Compound; Symmetry; System; Method; Remark; Result
SiH2I2 adsorbed on (112)-oriented, Si-terminated tetragonal MoSi2 after prior adsorption of 12.1 O atoms/nm²; -; in-plane cell area 1.24 nm²; r²SCAN+rVV10//rev-vdW-DF2; "the same calculation in rev-vdW-DF2 missed its lab check on clean surfaces; the surface itself rearranges; the layer has a lower arrangement that the search missed; may include a further rebuilding of the surface"; adsorption energy ΔE_ads (exothermic negative) -0.75 eV
β-Si3N4; P63/m; interstitial H next to interstitial O, net spin 1 μB at charge 0 and 0 μB at charge -1, in a metastable form at charge -1; HISS; "one charge is never the lowest (negative U); such values missed their lab check"; "vertical PL energy, conduction band electron captured by the defect at q = 0 3.23 eV; vertical photoionization energy for electron emission from charge state -1 6.29 eV; vertical emission energy for radiative hole capture at charge state -1 0.33 eV; Franck-Condon photoionization energy for hole release from charge 0 3.39 eV"
RhB; P63/mmc; -; r²SCAN; not checked against measurements; "closed hole pocket share of the Fermi surface area 55 %; open-sheet share of the Fermi surface area 45 %"
hexagonal gallium mononitride; -; Ga_N, μ_tot(q = +2) = 2 μB, μ_tot(q = +1) = 3 μB; HISS; such values missed their lab check; "vertical PL energy, conduction band electron captured by the defect at q = +2 1.67 eV; vertical photoionization energy for electron emission from charge state +1 3.31 eV; vertical emission energy for radiative hole capture at charge state +1 0.75 eV; Franck-Condon photoionization energy for hole release from charge +2 2.39 eV"
Zr2Ni2Sn; P42/mnm; r2SCAN structure; LAK; -; "specific Sharvin conductance, (001) plane 0.347 ×10¹⁵ S/m²; specific Sharvin conductance, (100) plane 0.250 ×10¹⁵ S/m²; specific Sharvin conductance, (110) plane 0.237 ×10¹⁵ S/m²; specific Sharvin conductance, (101) plane 0.310 ×10¹⁵ S/m²; specific Sharvin conductance, (111) plane 0.295 ×10¹⁵ S/m²"
amorphous W65C35; -; melt-quenched; PBEsol; "some light atoms bonded to each other; a learned potential made the glass"; "minimum C–C pair distance r_min 1.43 Å; shortest C–W distance 1.97 Å; minimum W–W pair distance r_min 2.48 Å"
Gd-substituted wurtzite GaN (8.33% cation-site substitution); -; (0001) thin film under -1% biaxial strain, one quasirandom Ga44Gd4N48 supercell, monodomain state; r²SCAN; not checked against measurements; "C11 330 GPa; C12 143 GPa; C13 110 GPa; C33 349 GPa; C44 83 GPa"
Hf in place of Zr at the head-to-tail 90° domain wall on (011) in polar orthorhombic (Pca21) Hf0.5Zr0.5O2; -; a twin that exchanges b and c, by the operation (a,c,b), cations ordered in planes that alternate along a, charge 0, defect at (0.5, 0.5, 0) of the non-polar parent's cell, one defect per 75 Å² of wall; PBEsol on r²SCAN+rVV10 geometries; not checked against measurements; "defect–domain-wall binding energy (positive = attractive) -0.003 eV; defect energy offset between the two domains, magnitude 0.001 eV"
product complex of the gas-phase reaction MoH2Cp2 + Si(NH2)4 → MoH(NH2)Cp2 + SiH(NH2)3; -; "singlet; second reactant: a molecular model of an amino group; surface modeled: silicon nitride"; ωB97X-D3(BJ); -; "ΔS(298 K, 1 bar) relative to separated reactants -147.9 J/(mol K); Σq_Hirshfeld (atoms of reactant 1) 0.22 e"
cubic columbium (Nb); Im-3m; free-standing [110] NW (diameter 0.63 nm), periodic cell of 8 atoms, current parallel to the wire, at 300 K; PBEsol on rescaled r²SCAN geometries; "not checked against measurements; very sensitive to the Fermi level"; "ballistic-limit conductance (chemical potential shift Δμ = -0.2 eV) 6.43 G₀; ballistic-limit conductance (chemical potential shift Δμ = -0.1 eV) 5.10 G₀; ballistic-limit conductance (chemical potential shift Δμ = +0.1 eV) 4.62 G₀; ballistic-limit conductance (chemical potential shift Δμ = +0.2 eV) 5.74 G₀"
amorphous mixed oxide of indium, gallium and zinc in the atomic proportions 2:1:2; -; "O atom (bonded to 1 In, 1 Ga and 1 Zn; 3.37 Å from the defect) at an O vacancy (charge 0; the missing O was bonded to 3 In and 1 Ga; nearest metals Ga at 1.6 Å, In at 1.9 Å, In at 2.4 Å, In at 2.4 Å and Ga at 3.5 Å)"; r²SCAN; "not checked against measurements; a learned potential made the glass; with the core hole its sign may differ"; "initial-state ΔBE(O 1s) vs. the O mean in the defect-free film -0.35 eV; initial-state O 1s core-level binding energy shift relative to the same atom in the defect-free structure 0.17 eV"
polar orthorhombic HfO2 (space group 29) with cation-site Ni at 3.12% and compensating O vacancies on 1.56% of the O sublattice; -; unstressed, one Hf31NiO63 special quasi-random structure, single-domain, long axis labelled 1, positive 3 along the polarization relative to the fluorite parent phase; PBEsol; not checked against measurements; "C44 85 GPa; C55 84 GPa; C66 121 GPa"
inward hopping of Si at the Al termination of Al3Ta(110); -; 1.4 Si atoms/nm², from its most stable site on the surface to that 2.15 to 5 Å deep; r²SCAN+rVV10 on rescaled rev-vdW-DF2 geometries; "not checked against measurements; metastable, as a structure with a displaced host atom lies lower; a lower minimum on the outer side makes the barrier from there higher; the saddle leads to a state with a displaced host atom"; overall ΔE‡ (no ZPE correction) 3.24 eV
Al(EtCp) adsorbed on Al/Ni-terminated NiAl(110); -; -; rev-vdW-DF2; -; "d_min(Al–Ni), adsorbate Al to surface Ni 2.38 Å; nearest-neighbour distance from adsorbate Al to surface Al 2.84 Å; max. C-C bond length (adsorbate) 1.53 Å; max. Al-C bond length (adsorbate) 2.29 Å"
InF3(01-12); -; reaction In* + 3 F* + 2 Zn(C2H5)2(g) → In vacancy + InF(C2H5)2(g) + 2 ZnF(C2H5)(g) at a top In atom (originally bonded to 6 F), 1.17 nm² cell; rev-vdW-DF2//r²SCAN+rVV10; r2SCAN+rVV10 missed its lab check on which materials etch; overall reaction energy, normalized per atom removed 3.04 eV
single silver atom on the (0001) face of ruthenium; -; unreacted adsorbed state; r²SCAN+rVV10; "this method missed its lab check; the program warned about an electronic state"; −E_ads, relative to the free atom (positive for stable adsorption) 3.01 eV